Computed values

At the r2SCAN+D3(BJ) level, monoclinic In3GaTeSe3 in Pm, No. 6 (Pm order with 33% unlike pairs) (remark: doubtful: it includes the strain energy of another functional's geometry) shows an energy relative to the Pm order with 39% unlike pairs of -1.536 meV/atom.